First-principles data

orthorhombic AgSbSe (space group Pnma), temperature: 300; DFT (r2SCAN); average lattice thermal conductivity κL at 300 K without isotope scattering (Boltzmann transport equation, r2SCAN): 0.82 W/mK; relative weight of four-phonon processes in the scattering of heat-conducting phonons at 300 K (r2SCAN Boltzmann transport): 33.9 %; r2SCAN BTE mean free path Λ50 at 50% thermal conductivity accumulation at 300 K: 12.0 nm